- bare W(110) slab, reaction CoCp2 → C10H9Co* + H* (by C-H scission; CoCp2 = bis(cyclopentadienyl)cobalt), 1.13 nm² supercell: r²SCAN+rVV10 (remark: not checked against measurements) reaction energy with the products still adsorbed, referenced to the separated reactants -2.82 eV